Calculated properties

According to DFT-r2SCAN, ZrNb4Mo (C2/m) has a shortest Nb–Mo distance of 2.78 Å, a Nb–Nb nearest-neighbor distance of 2.80 Å and a shortest Zr–Mo distance of 2.80 Å.
According to DFT-r2SCAN, Rh₄NbHf₅ (P4/mmm) has an average QTAIM charge of Hf of 1.40 e, an average QTAIM charge of Nb of -0.53 e and an average QTAIM charge of Rh of -1.61 e.
At the DFT-r2SCAN level, La2Zn4In3Ga (P-4m2) shows a spectral reflectance R(λ) at 450 nm of 57 %, a spectral reflectance R(λ) at 550 nm of 56 %, a spectral reflectance R(λ) at 633 nm of 59 % and a spectral reflectance R(λ) at 650 nm of 59 %.
At the DFT-r2SCAN level, Au₆Sr₁₂N (R-3) shows an average QTAIM charge of Sr of 1.24 e, an average QTAIM charge of Au of -2.12 e and an average QTAIM charge of N of -2.11 e.
According to DFT-r2SCAN, Cs2ZnFe(CN)6 (Fm-3m) has a shortest C–N distance of 1.17 Å, a shortest Fe–C distance of 1.88 Å, a shortest Zn–N distance of 2.13 Å and a shortest Cs–N distance of 3.69 Å.
According to DFT-r2SCAN, VInSe₃ (P2₁/m) has a formation energy of -0.80 eV per atom.
According to r2SCAN+rVV10, CrInS₃ (Cmc2₁) has a largest on-site spin moment (sphere-integrated) of 2.79 Bohr magnetons and an altermagnetic stabilisation energy, min E_other − min E_AM of -8.1 meV per magnetic atom.
According to r2SCAN+rVV10, Pu₂CeCs₃Se₆ (C2/m) has an electron band mass of 19.00 m_0.